Compound	Space group	Theory	Result
chalcopyrite ZnSiSb2	-	r2SCAN+rVV10	electron effective mass in the ab plane 0.26 m₀; electron effective mass along the c axis 0.21 m₀
K2PaWO6	Fm-3m, No. 225	r2SCAN	shortest W–O bond length 1.96 angstrom; shortest Pa–O bond length 2.19 angstrom; shortest K–O bond length 2.94 angstrom